Computed values

Within a collision-limit estimate on r2SCAN-D4//PBE0-D3(BJ), the gas-phase reaction SbMe2(SiH3) → SbMe2 + SiH3 (remark: not checked against measurements) is found to have a log10 of an upper bound on the high-pressure rate constant in s⁻¹ at 200 °C of -7.1, a log10 of an upper bound on the high-pressure rate constant in s⁻¹ at 300 °C of -2.7 and a log10 of an upper bound on the high-pressure rate constant in s⁻¹ at 400 °C of 0.3. the gas-phase reaction AlI3 → AlI2 + I was studied in a collision-limit estimate on PBE0-D3(BJ) (remark: not checked against measurements), where its log10 of an upper bound on the high-pressure rate constant in s⁻¹ at 200 °C equals -17.5, its log10 of an upper bound on the high-pressure rate constant in s⁻¹ at 300 °C equals -11.4 and its log10 of an upper bound on the high-pressure rate constant in s⁻¹ at 400 °C equals -7.2. the gas-phase reaction TaO(NH2)3 → TaO(NH2)2 + NH2 was studied in a collision-limit estimate on r2SCAN-D4//PBE0-D3(BJ) (remark: not checked against measurements; a structure keeps a stray imaginary mode), where its log10 of an upper bound on the high-pressure rate constant in s⁻¹ at 200 °C equals -27.2, its log10 of an upper bound on the high-pressure rate constant in s⁻¹ at 300 °C equals -19.4 and its log10 of an upper bound on the high-pressure rate constant in s⁻¹ at 400 °C equals -13.9. Within a collision-limit estimate on r2SCAN-D4//PBE0-D3(BJ), the gas-phase reaction GaH2(nPr) → GaH2 + nPr (remark: not checked against measurements) is found to have a log10 of an upper bound on the high-pressure rate constant in s⁻¹ at 200 °C of -11.7, a log10 of an upper bound on the high-pressure rate constant in s⁻¹ at 300 °C of -6.4 and a log10 of an upper bound on the high-pressure rate constant in s⁻¹ at 400 °C of -2.7. the gas-phase reaction Ir(C5Me5)(CO)2 → Ir(CO)2 + C5Me5 was studied in a collision-limit estimate on ωB97M-V//PBE0-D3(BJ) (remark: not checked against measurements; spin-orbit coupling is treated only roughly), where its log10 of an upper bound on the high-pressure rate constant in s⁻¹ at 200 °C equals -21.6, its log10 of an upper bound on the high-pressure rate constant in s⁻¹ at 300 °C equals -14.3 and its log10 of an upper bound on the high-pressure rate constant in s⁻¹ at 400 °C equals -9.2. Within a collision-limit estimate on PBE0-D3(BJ), the gas-phase reaction ZrCp2Et2 → ZrCp2Et + Et (remark: not checked against measurements) is found to have a log10 of an upper bound on the high-pressure rate constant in s⁻¹ at 200 °C of -2.6, a log10 of an upper bound on the high-pressure rate constant in s⁻¹ at 300 °C of 1.4 and a log10 of an upper bound on the high-pressure rate constant in s⁻¹ at 400 °C of 4.1. the gas-phase reaction Zr(OMe)4(PMe3) → Zr(OMe)4 + PMe3 was studied in a collision-limit estimate on r2SCAN-D4//PBE0-D3(BJ) (remark: not checked against measurements; at the collision or kT/h limit), where its log10 of an upper bound on the high-pressure rate constant in s⁻¹ at 300 °C equals 13.1. the gas-phase reaction TiCl3(OtBu) → TiCl3 + OtBu was studied in a collision-limit estimate on r2SCAN-D4//PBE0-D3(BJ) (remark: not checked against measurements), where its log10 of an upper bound on the high-pressure rate constant in s⁻¹ at 200 °C equals -27.4, its log10 of an upper bound on the high-pressure rate constant in s⁻¹ at 300 °C equals -19.3 and its log10 of an upper bound on the high-pressure rate constant in s⁻¹ at 400 °C equals -13.6. Within a collision-limit estimate on PBE0-D3(BJ), the gas-phase reaction Zr(NMe2)2(OH)2 → Zr(NMe2)(OH)2 + NMe2 (remark: not checked against measurements) is found to have a log10 of an upper bound on the high-pressure rate constant in s⁻¹ at 200 °C of -18.7, a log10 of an upper bound on the high-pressure rate constant in s⁻¹ at 300 °C of -12.2 and a log10 of an upper bound on the high-pressure rate constant in s⁻¹ at 400 °C of -7.7. Within a collision-limit estimate on ωB97M-V//PBE0-D3(BJ), the gas-phase reaction WO2Et2 → WO2Et + Et (remark: not checked against measurements) is found to have a log10 of an upper bound on the high-pressure rate constant in s⁻¹ at 200 °C of -14.5, a log10 of an upper bound on the high-pressure rate constant in s⁻¹ at 300 °C of -8.6 and a log10 of an upper bound on the high-pressure rate constant in s⁻¹ at 400 °C of -4.4. Within a collision-limit estimate on CCSD(T)//PBE0-D3(BJ), the gas-phase reaction SiCp(OMe)3 → Si(OMe)3 + Cp (remark: not checked against measurements) is found to have a log10 of an upper bound on the high-pressure rate constant in s⁻¹ at 200 °C of -17.1, a log10 of an upper bound on the high-pressure rate constant in s⁻¹ at 300 °C of -10.6 and a log10 of an upper bound on the high-pressure rate constant in s⁻¹ at 400 °C of -6.1. the gas-phase reaction PbEt4 → PbEt3 + Et was studied in a collision-limit estimate on ωB97M(2)//PBE0-D3(BJ) (remark: not checked against measurements), where its log10 of an upper bound on the high-pressure rate constant in s⁻¹ at 200 °C equals -5.3, its log10 of an upper bound on the high-pressure rate constant in s⁻¹ at 300 °C equals -0.9 and its log10 of an upper bound on the high-pressure rate constant in s⁻¹ at 400 °C equals 2.1. Within a collision-limit estimate on CCSD(T)//PBE0-D3(BJ), the gas-phase reaction Ni(CO)3(SMe2) → Ni(CO)2(SMe2) + CO (remark: not checked against measurements) is found to have a log10 of an upper bound on the high-pressure rate constant in s⁻¹ at 200 °C of 4.7, a log10 of an upper bound on the high-pressure rate constant in s⁻¹ at 300 °C of 7.0 and a log10 of an upper bound on the high-pressure rate constant in s⁻¹ at 400 °C of 8.6. the gas-phase reaction Ti(OMe)3(OiPr) → Ti(OMe)3 + OiPr was studied in a collision-limit estimate on PBE0-D3(BJ) (remark: not checked against measurements), where its log10 of an upper bound on the high-pressure rate constant in s⁻¹ at 200 °C equals -21.2, its log10 of an upper bound on the high-pressure rate constant in s⁻¹ at 300 °C equals -13.8 and its log10 of an upper bound on the high-pressure rate constant in s⁻¹ at 400 °C equals -8.5. Within a collision-limit estimate on r2SCAN-D4//PBE0-D3(BJ), the gas-phase reaction TiCl4(py) → TiCl4 + pyridine (py: pyridine) (remark: not checked against measurements) is found to have a log10 of an upper bound on the high-pressure rate constant in s⁻¹ at 200 °C of 11.3 and a log10 of an upper bound on the high-pressure rate constant in s⁻¹ at 300 °C of 12.5. Within a collision-limit estimate on PBE0-D3(BJ), the gas-phase reaction ScCl3(AsH3) → ScCl3 + AsH3 (remark: not checked against measurements) is found to have a log10 of an upper bound on the high-pressure rate constant in s⁻¹ at 200 °C of 8.3, a log10 of an upper bound on the high-pressure rate constant in s⁻¹ at 300 °C of 9.8 and a log10 of an upper bound on the high-pressure rate constant in s⁻¹ at 400 °C of 10.9. the gas-phase reaction Si(OMe)4 → Si(OMe)3 + OMe was studied in a collision-limit estimate on CCSD(T)//PBE0-D3(BJ) (remark: not checked against measurements), where its log10 of an upper bound on the high-pressure rate constant in s⁻¹ at 200 °C equals -38.3, its log10 of an upper bound on the high-pressure rate constant in s⁻¹ at 300 °C equals -28.2 and its log10 of an upper bound on the high-pressure rate constant in s⁻¹ at 400 °C equals -21.1. Within a collision-limit estimate on r2SCAN-D4//PBE0-D3(BJ), the gas-phase reaction TaF5(SMe2) → TaF5 + Me2S (remark: not checked against measurements) is found to have a log10 of an upper bound on the high-pressure rate constant in s⁻¹ at 200 °C of 7.4, a log10 of an upper bound on the high-pressure rate constant in s⁻¹ at 300 °C of 9.2 and a log10 of an upper bound on the high-pressure rate constant in s⁻¹ at 400 °C of 10.5. Within a collision-limit estimate on CCSD(T)//PBE0-D3(BJ), the gas-phase reaction Rh(acac)(chd) → Rh(acac) + chd (acac: acetylacetonato, chd: 1,3-cyclohexadiene) (remark: not checked against measurements; a ground state's spin is unsure) is found to have a log10 of an upper bound on the high-pressure rate constant in s⁻¹ at 200 °C of -16.9, a log10 of an upper bound on the high-pressure rate constant in s⁻¹ at 300 °C of -10.4 and a log10 of an upper bound on the high-pressure rate constant in s⁻¹ at 400 °C of -5.9. the gas-phase reaction Sc(hmds)3 → Sc(hmds)2 + hmds (hmds: bis(trimethylsilyl)amido) was studied in a collision-limit estimate on ωB97M-V//PBE0-D3(BJ) (remark: not checked against measurements), where its log10 of an upper bound on the high-pressure rate constant in s⁻¹ at 200 °C equals -30.0, its log10 of an upper bound on the high-pressure rate constant in s⁻¹ at 300 °C equals -20.8 and its log10 of an upper bound on the high-pressure rate constant in s⁻¹ at 400 °C equals -14.3. Within a collision-limit estimate on CCSD(T)//PBE0-D3(BJ), the gas-phase reaction Zn(allyl)Cl → ZnCl + allyl (remark: not checked against measurements; the program warned about an electronic state) is found to have a log10 of an upper bound on the high-pressure rate constant in s⁻¹ at 200 °C of -11.2, a log10 of an upper bound on the high-pressure rate constant in s⁻¹ at 300 °C of -6.2 and a log10 of an upper bound on the high-pressure rate constant in s⁻¹ at 400 °C of -2.6. Within a collision-limit estimate on PBE0-D3(BJ), the gas-phase reaction SbPh3 → SbPh2 + Ph (remark: not checked against measurements) is found to have a log10 of an upper bound on the high-pressure rate constant in s⁻¹ at 200 °C of -10.7, a log10 of an upper bound on the high-pressure rate constant in s⁻¹ at 300 °C of -5.3 and a log10 of an upper bound on the high-pressure rate constant in s⁻¹ at 400 °C of -1.5. the gas-phase reaction SnMe(OH)3 → Sn(OH)3 + Me was studied in a collision-limit estimate on ωB97M-V//PBE0-D3(BJ) (remark: not checked against measurements), where its log10 of an upper bound on the high-pressure rate constant in s⁻¹ at 200 °C equals -13.4, its log10 of an upper bound on the high-pressure rate constant in s⁻¹ at 300 °C equals -7.9 and its log10 of an upper bound on the high-pressure rate constant in s⁻¹ at 400 °C equals -4.0. Within a collision-limit estimate on PBE0-D3(BJ), the gas-phase reaction B(CH2Ph)Cl2 → BCl2 + CH2Ph (remark: not checked against measurements) is found to have a log10 of an upper bound on the high-pressure rate constant in s⁻¹ at 200 °C of -21.3, a log10 of an upper bound on the high-pressure rate constant in s⁻¹ at 300 °C of -14.1 and a log10 of an upper bound on the high-pressure rate constant in s⁻¹ at 400 °C of -9.1. Within a collision-limit estimate on PBE0-D3(BJ), the gas-phase reaction GaCl2(OCH2CF3) → GaCl2 + OCH2CF3 (remark: not checked against measurements) is found to have a log10 of an upper bound on the high-pressure rate constant in s⁻¹ at 200 °C of -18.4, a log10 of an upper bound on the high-pressure rate constant in s⁻¹ at 300 °C of -11.7 and a log10 of an upper bound on the high-pressure rate constant in s⁻¹ at 400 °C of -7.0. Within a collision-limit estimate on CCSD(T)//PBE0-D3(BJ), the gas-phase reaction Si(nPr)Cl3 → SiCl3 + nPr (remark: not checked against measurements) is found to have a log10 of an upper bound on the high-pressure rate constant in s⁻¹ at 200 °C of -22.2, a log10 of an upper bound on the high-pressure rate constant in s⁻¹ at 300 °C of -14.7 and a log10 of an upper bound on the high-pressure rate constant in s⁻¹ at 400 °C of -9.5. Within a collision-limit estimate on PBE0-D3(BJ), the gas-phase reaction ZrF3Cl → ZrF3 + Cl (remark: not checked against measurements) is found to have a log10 of an upper bound on the high-pressure rate constant in s⁻¹ at 200 °C of -37.4, a log10 of an upper bound on the high-pressure rate constant in s⁻¹ at 300 °C of -28.0 and a log10 of an upper bound on the high-pressure rate constant in s⁻¹ at 400 °C of -21.4. the gas-phase reaction Sc(EtCp)3 → Sc(EtCp)2 + EtCp was studied in a collision-limit estimate on ωB97M(2)//PBE0-D3(BJ) (remark: not checked against measurements), where its log10 of an upper bound on the high-pressure rate constant in s⁻¹ at 200 °C equals -13.5, its log10 of an upper bound on the high-pressure rate constant in s⁻¹ at 300 °C equals -7.4 and its log10 of an upper bound on the high-pressure rate constant in s⁻¹ at 400 °C equals -3.2. Within a collision-limit estimate on r2SCAN-D4//PBE0-D3(BJ), the gas-phase reaction Si(NMe2)3(OiPr) → Si(NMe2)3 + OiPr (remark: not checked against measurements) is found to have a log10 of an upper bound on the high-pressure rate constant in s⁻¹ at 200 °C of -31.5, a log10 of an upper bound on the high-pressure rate constant in s⁻¹ at 300 °C of -22.3 and a log10 of an upper bound on the high-pressure rate constant in s⁻¹ at 400 °C of -15.9. the gas-phase reaction Pt(CO)3(PH3) → Pt(CO)2(PH3) + CO was studied in a collision-limit estimate on CCSD(T)//PBE0-D3(BJ) (remark: not checked against measurements; at the collision or kT/h limit), where its log10 of an upper bound on the high-pressure rate constant in s⁻¹ at 200 °C equals 13.0, its log10 of an upper bound on the high-pressure rate constant in s⁻¹ at 300 °C equals 13.1 and its log10 of an upper bound on the high-pressure rate constant in s⁻¹ at 400 °C equals 13.1. Within a collision-limit estimate on r2SCAN-D4//PBE0-D3(BJ), the gas-phase reaction SiMe(NMe2)3 → SiMe(NMe2)2 + NMe2 (remark: not checked against measurements) is found to have a log10 of an upper bound on the high-pressure rate constant in s⁻¹ at 200 °C of -20.0, a log10 of an upper bound on the high-pressure rate constant in s⁻¹ at 300 °C of -12.9 and a log10 of an upper bound on the high-pressure rate constant in s⁻¹ at 400 °C of -7.9. Within a collision-limit estimate on ωB97M-V//PBE0-D3(BJ), the gas-phase reaction SnH2(NMe3) → SnH2 + NMe3 (remark: not checked against measurements) is found to have a log10 of an upper bound on the high-pressure rate constant in s⁻¹ at 200 °C of 6.2, a log10 of an upper bound on the high-pressure rate constant in s⁻¹ at 300 °C of 8.1 and a log10 of an upper bound on the high-pressure rate constant in s⁻¹ at 400 °C of 9.4.